r²SCAN run on rhombohedral TlInSe2 (R-3m) finished: bulk modulus = 46 GPa
r²SCAN run on russellite Bi2WO6 (1 3 1) surface (remark: may be polar) finished: surface energy = 1.1 J/m2
r²SCAN run on AlTaN2 (P63/mmc), (20-21) surface (remark: may be polar) finished: surface energy = 2.7 J/m2
r2SCAN+rVV10 run on monoclinic Hg3ZnAu8O16 (C2) finished: bulk modulus = 118 GPa
r²SCAN run on Ba3Sn2SbO9 (P-3m1) finished: shear modulus = 92 GPa, Young's modulus = 229 GPa
r²SCAN run on tetragonal GeSi2O6 (P43212) finished: formation energy = -2.6 eV/atom
r2SCAN+U run on tetragonal BeCrO4 (I-4) (remark: without LO-TO splitting) finished: highest zone-center phonon frequency = 997 cm-1
isotropic Eliashberg theory in PBEsol, with spin-orbit coupling run on NbPo3 (Cmcm) finished: superconducting temperature by isotropic Eliashberg theory, with spin-orbit coupling = 0.0 K
r2SCAN+U run on monoclinic Cs7Cu7O12(O2)2 (C2/m) finished: density = 3.75 g/cm³, energy above competing phases = 57 meV/atom
r2SCAN, Reuss's bound at 300 K run on orthorhombic HfCu3 (Pmmn) finished: Reuss bulk modulus at 300 K by r2SCAN = 146.5 GPa
optB86b-vdW run on tetragonal PbS (P4/ncc) finished: net magnetic moment = 0.0 μB/atom
r²SCAN run on CuNbN2 (R-3m) finished: density = 6.18 g/cm³, energy above competing phases = 137 meV/atom, cohesive energy = 5.56 eV/atom
Boltzmann equation in PET-MAD, on a structure that the potential relaxed and DFT didn't run on rhombohedral YBO3 (R-3c), temperature: 300 finished: share of the lattice thermal conductivity that is tunnelling between modes at 300 K by the Boltzmann equation in a learned potential = 5.49 %, share of the heat-carrying phonons' scattering that is by four-phonon collisions at 300 K by the Boltzmann equation in a learned potential = 7.2 %, free path beyond which half of the heat is carried at 300 K by the Boltzmann equation in a learned potential = 15.3 nm, lattice thermal conductivity along a at 300 K by the Boltzmann equation in a learned potential = 6.66 W/(m K), lattice thermal conductivity along b at 300 K by the Boltzmann equation in a learned potential = 6.66 W/(m K), lattice thermal conductivity along c at 300 K by the Boltzmann equation in a learned potential = 7.31 W/(m K)
r2SCAN+rVV10 run on monoclinic Cs2Te2S (Cc) finished: volume = 40 Å³/atom
Meep, on r2SCAN run on WFe2B3 (Cmcm) finished: contrast of the mask's dense lines = 96.9 %, mask's difference in best focus between two pitches = 5.1 nm
strained cells' levels (r2SCAN, without spin-orbit coupling) run on LuWB4 (Pbam), temperature: 600, bands: hse06, carriers: holes, doping: 19 finished: holes' deformation potential = 3.3 eV
r2SCAN+U run on orthorhombic Cu3GeTa2NbO11 (C2221) finished: theoretical least direct gap = 2.24 eV
r2SCANh run on trigonal La4Ti3O12 (P31c) finished: static dielectric constant = 54
r2SCAN+rVV10 run on cubic PbPtS (P213) finished: density = 11.87 g/cm³, energy above competing phases = 31 meV/atom, cohesive energy = 4.56 eV/atom
r2SCAN+rVV10 run on Rh5Ga5Sb (P3m1) finished: bulk modulus = 176 GPa
G₀W₀@r2SCAN (with r2SCAN's spin-orbit coupling added) run on tetragonal TlNbO3 (P4mm) finished: theoretical least direct gap by G0W0 with spin-orbit coupling = 3.93 eV, theoretical excess of the least direct gap over the band gap by G0W0 with spin-orbit coupling = 1.28 eV
r²SCAN run on monoclinic KNiF5 (P21/c) finished: lattice thermal conductivity along a at 300 K by the Boltzmann equation in r2SCAN = 0.67 W/(m K), lattice thermal conductivity along b at 300 K by the Boltzmann equation in r2SCAN = 1.18 W/(m K), lattice thermal conductivity along c at 300 K by the Boltzmann equation in r2SCAN = 0.87 W/(m K), free path beyond which half of the heat is carried at 300 K by the Boltzmann equation in r2SCAN = 6.7 nm, mean lattice thermal conductivity with one isotope of each element at 300 K by the Boltzmann equation in r2SCAN = 0.90 W/(m K), share of the heat-carrying phonons' scattering that is by four-phonon collisions at 300 K by the Boltzmann equation in r2SCAN = 16.0 %
r2SCAN+rVV10 run on rhombohedral SiS2F12 (10-14) surface (R-3) finished: surface energy = 0.2 J/m2
r²SCAN run on SrOs3PtSb12 (R-3), temperature: 300 finished: lattice thermal conductivity along c at 300 K by the Boltzmann equation in r2SCAN = 5.71 W/(m K)